{"formula": "orthorhombic C2 N2 S3", "sg": "Pnma, No. 62", "case": "under an applied pressure of 8 GPa", "xc": "optPBE-vdW", "hole eff. mass (directional harmonic avg.) [m_e]": 1.706}
{"formula": "KAlO2", "sg": "Pbca", "xc": "r²SCAN", "remark": "doubtful", "hole eff. mass (directional harmonic avg.) [m_e]": 3.976}
{"formula": "monoclinic Mg6 Se1 Te5", "sg": "C2/m, No. 12", "case": "-1.2% uniaxial strain parallel to [010]", "xc": "WC", "hole eff. mass (directional harmonic avg.) [m_e]": 0.325, "energy relative to the unstrained structure [meV/atom]": 0.972, "σ (uniaxial, tension positive) [GPa]": -0.998}
{"formula": "triclinic C5H12Cl2N4OZn", "sg": "P-1, No. 2", "case": "under an applied pressure of 6 GPa", "xc": "rVV10", "remark": "doubtful: two programs disagree under rVV10", "hole eff. mass (directional harmonic avg.) [m_e]": 4.837}
{"formula": "PbSnSTe", "sg": "P21/m", "xc": "r²SCAN", "remark": "doubtful", "hole eff. mass (directional harmonic avg.) [m_e]": 0.210}
{"formula": "triclinic C54H58Si2", "sg": "P-1, No. 2", "xc": "LDA", "hole eff. mass (directional harmonic avg.) [m_e]": 1.572}
{"formula": "monoclinic C2H12Ga2N2", "sg": "P2_1/c, No. 14", "case": "under an applied pressure of 4 GPa", "xc": "vdW-DF-C09", "remark": "doubtful", "hole eff. mass (directional harmonic avg.) [m_e]": 1.666}
{"formula": "MgLa2PbO6", "sg": "R-3", "xc": "PBEsol", "remark": "doubtful", "hole eff. mass (directional harmonic avg.) [m_e]": 1.780}
{"formula": "hexagonal Na1 Nb1 S2", "sg": "P-6m2, No. 187", "case": "-2% (0001) biaxial strain", "xc": "HLE17", "remark": "doubtful", "hole eff. mass (directional harmonic avg.) [m_e]": 0.898}
{"formula": "monoclinic Al5 In1 N6", "sg": "P2/m, No. 10", "xc": "PBEsol", "hole eff. mass (directional harmonic avg.) [m_e]": 0.912}
{"formula": "ZnCd3SeTe3", "sg": "Amm2", "xc": "PBEsol", "hole eff. mass (directional harmonic avg.) [m_e]": 0.149}
{"formula": "rhombohedral Hg1 Mg4 S1 Se4", "sg": "R3m, No. 160", "xc": "PBEsol", "hole eff. mass (directional harmonic avg.) [m_e]": 0.286}
{"formula": "CoTeBr", "sg": "P3m1", "xc": "rev-vdW-DF2", "remark": "doubtful", "hole eff. mass (directional harmonic avg.) [m_e]": 1.392}
{"formula": "Fr3KBr4", "sg": "Cmmm", "case": "-3% uniaxial strain along [010]", "xc": "PBEsol", "remark": "doubtful", "hole eff. mass (directional harmonic avg.) [m_e]": 1.017}
{"formula": "tetragonal As1 Cu1 N2", "sg": "I-42d, No. 122", "case": "cell parameters taken from CuPN2", "xc": "PBEsol", "remark": "doubtful", "hole eff. mass (directional harmonic avg.) [m_e]": 0.737}
{"formula": "Ga2Se2Te", "sg": "I41md", "case": "+0.75% biaxial strain in the (001) plane", "xc": "PBEsol", "hole eff. mass (directional harmonic avg.) [m_e]": 0.384, "energy relative to the unstrained structure [meV/atom]": 0.470, "avg. in-plane stress (+ = tension) [GPa]": 0.443}
{"formula": "orthorhombic Ca1 Se3 Sr2", "sg": "Cmcm, No. 63", "xc": "PBEsol", "hole eff. mass (directional harmonic avg.) [m_e]": 0.334}
{"formula": "cubic CaSiO3 perovskite", "case": "-1.5% uniaxial strain parallel to [001]", "xc": "TASK", "remark": "doubtful", "hole eff. mass (directional harmonic avg.) [m_e]": 0.857}
{"formula": "triclinic Al1 Au3 O6", "sg": "P-1, No. 2", "xc": "r²SCAN", "hole eff. mass (directional harmonic avg.) [m_e]": 2.677, "Voigt–Reuss–Hill shear modulus [GPa]": 48.85, "Hill Young's modulus EH [GPa]": 131.8, "νH": 0.349, "polycrystalline longitudinal sound velocity [km s⁻¹]": 4.662}
{"formula": "orthorhombic I3 In2 Na1", "sg": "Immm, No. 71", "xc": "LAK", "hole eff. mass (directional harmonic avg.) [m_e]": 0.529}
{"formula": "monoclinic O6 W1 Y2", "sg": "C2/m, No. 12", "xc": "PBEsol", "remark": "doubtful", "hole eff. mass (directional harmonic avg.) [m_e]": 2.501}
{"formula": "rhombohedral Cd1 Pb4 S4 Se1", "sg": "R3m, No. 160", "case": "cell parameters taken from MgPb4S4Se", "xc": "TPSS", "hole eff. mass (directional harmonic avg.) [m_e]": 0.244}
{"formula": "C18H12N4", "sg": "P-1", "case": "at 2 GPa", "xc": "r²SCAN+D3(BJ)", "hole eff. mass (directional harmonic avg.) [m_e]": 0.536}
{"formula": "monoclinic C6 F1 I2 N3 O6", "sg": "C2, No. 5", "case": "under an applied pressure of 0.5 GPa", "xc": "HISS", "remark": "doubtful", "hole eff. mass (directional harmonic avg.) [m_e]": 8.245}
{"formula": "triclinic C6H8B2O4", "sg": "P-1, No. 2", "case": "+2.4% (010) biaxial strain", "xc": "rVV10", "remark": "doubtful", "hole eff. mass (directional harmonic avg.) [m_e]": 1.725}
{"formula": "monoclinic Cu1 Li1 P1 Rb1", "sg": "P2_1/m, No. 11", "xc": "mBJ", "remark": "doubtful", "hole eff. mass (directional harmonic avg.) [m_e]": 0.459}
{"formula": "rhombohedral Br3 La1", "sg": "R-3, No. 148", "case": "cell parameters taken from YBr3", "xc": "r²SCAN+D3(BJ)", "hole eff. mass (directional harmonic avg.) [m_e]": 1.222, "Voigt–Reuss–Hill shear modulus [GPa]": 4.64, "Hill Young's modulus EH [GPa]": 12.76, "elastic stiffness constant C11 [GPa]": 28.07, "elastic stiffness constant C12 [GPa]": 20.34}
{"formula": "monoclinic Cd1 Mg4 S8 Zn3", "sg": "C2, No. 5", "xc": "LDA", "hole eff. mass (directional harmonic avg.) [m_e]": 0.501}
{"formula": "monoclinic S2 Sb1", "sg": "C2/m, No. 12", "case": "+3% (001) biaxial strain", "xc": "LDA", "hole eff. mass (directional harmonic avg.) [m_e]": 0.331}
{"formula": "Rb2AgCuTe2", "sg": "P-6m2", "xc": "mBEEF", "hole eff. mass (directional harmonic avg.) [m_e]": 0.178}
{"formula": "wurtzite AlAs", "sg": "P6_3mc, No. 186", "case": "-1% uniaxial strain parallel to [0001]", "xc": "rVV10", "hole eff. mass (directional harmonic avg.) [m_e]": 0.276, "energy relative to the unstrained structure [meV/atom]": 0.989, "σ (uniaxial, tension positive) [GPa]": -1.315}
{"formula": "CO2", "sg": "Pa-3", "xc": "LDA", "remark": "doubtful", "hole eff. mass (directional harmonic avg.) [m_e]": 3.458}